Computed values

## initially clean, siloxane-terminated α-quartz SiO₂(0001) surface after adsorption of 3.5 HBr molecules per nm², reaction HBr(g) → HBr(surface, split or whole), 1.44 nm² cell
r2SCAN+rVV10 results
remark: not checked against measurements; a rebuilt layer, which a real surface needn't reach
mean reaction energy (from zero up to this coverage): -0.70 eV
mean reaction energy (from 2.8 per nm² up to this coverage): -1.07 eV

## OH-terminated amorphous Al₂O₃ (7.2 OH nm⁻²), reaction C4H10O3P* + H2 → BuPO3H2 + H* at a full inhibitor layer of butylphosphonic acid (bound by BuPO3H2 + OH* → PC4H10O3* + H2O; 5.4 per nm²), 1.11 nm² cell, gas at 10 Pa
transition-state theory on r2SCAN+rVV10 results
remark: this method missed its lab check on layers' densities and losses; a higher saddle may lie on the way; one patch of a glass that a learned potential made; other bonds change too; the loss may only thin the layer; the reference surface relaxed to a lower form; the slab has a lower form
log10 of the net rate per site in s⁻¹, ignoring competing reactions (150 °C): -21.3
log10 of the net rate per site in s⁻¹, ignoring competing reactions (250 °C): -15.5
log10 of the net rate per site in s⁻¹, ignoring competing reactions (350 °C): -12.4
log10 of the net rate per site in s⁻¹, ignoring competing reactions (450 °C): -10.3

## O2 adsorbed on hydroxylated β-Ga2O3(010), with 5.8 terminal OH and 5.8 bridging OH per nm², coverage 0.73 per nm², intact
r2SCAN+rVV10 results
net Bader charge on the adsorbate: -0.01 e
vacuum level shift on adsorption: -0.04 eV
magnitude of the adsorbate's Hirshfeld spin moment: 1.97 μB

## Cl-covered Si(001)-2×1, strained by +1.5% in its plane, reaction SiH4(g) + Cl* → H* + SiH3Cl(g) (exchange with a surface group; the two bonds swap partners) at a surface Si atom, 2.44 nm² cell
ωB97M-V//r2SCAN+rVV10 results
remark: not checked against measurements
adsorption energy before reaction (negative if bound): -0.15 eV
reaction energy (from the separated reactants to the separated products): -0.01 eV
reaction energy (from the separated reactants to the adsorbed products, before desorption): -0.17 eV
desorption energy of the gaseous product: 0.16 eV

## Ga-substituted m-phase Hf₀.₅Zr₀.₅O₂ (P21/c) with a Ga cation fraction of 12.5% and a compensating O-vacancy fraction of 3.12%, clamped to the polar phase's (111) plane at -2% biaxial strain, in its own lowest orientation, one quasi-random Hf14Zr14Ga4O62 cell
DFT (PBEsol) results
remark: not checked against measurements
calculated band gap (counting any defect levels): 3.67 eV

## step Cu(CH₃NC(CH₃)NCH₂)* → Cu* + CH₃NC(CH₃)NCH₂* on the Al-terminated θ-CuAl₂(001) surface
harmonic transition-state theory on rev-vdW-DF2 results
remark: this method missed its lab check on barriers; no saddle, as the path falls straight to the products
log10 of the forward rate constant in s⁻¹ (200 °C): 10.2
log10 of the forward rate constant in s⁻¹ (300 °C): 10.5
log10 of the forward rate constant in s⁻¹ (400 °C): 10.7

## clean (10-10) surface of ruthenium, reaction BuSH → SBu* + H* (by S-H scission; BuSH = butanethiol), 0.92 nm² cell, gas at 10 Pa
transition-state theory on optB88-vdW//r2SCAN+rVV10 results
remark: r2SCAN+rVV10 missed its lab check on sticking probabilities; an upper limit; its electronic state is in doubt; no saddle was found; r2SCAN+rVV10's magnetism here may be an artefact
log10 of the net rate per site in s⁻¹, ignoring competing reactions (150 °C): 4.4
log10 of the net rate per site in s⁻¹, ignoring competing reactions (250 °C): 4.4
log10 of the net rate per site in s⁻¹, ignoring competing reactions (350 °C): 4.3
log10 of the net rate per site in s⁻¹, ignoring competing reactions (450 °C): 4.3

## amorphous In-Ga-Zn-O (In:Ga:Zn = 4:1:1), O atom (bonded to 2 In and 1 Ga at 1.86 to 2.20 Å), defect-free, quenched sample 4
HSE06 on r2SCAN geometries results
remark: such values missed their lab check; a learned potential made the glass; the sign means little, as η is near 1
quadrupole coupling C_Q of ¹⁷O: -5.64 MHz